crystal  system  functional  remark  segregation energy from a substitutional site in bulk NiAl (negative if bound) (most stable site) [eV]
Si_Al at the Σ3 (112)[1$\bar{1}$0] STGB in CsCl-type NiAl  one impurity atom per 0.80 nm²  RPBE  not checked against measurements  -0.11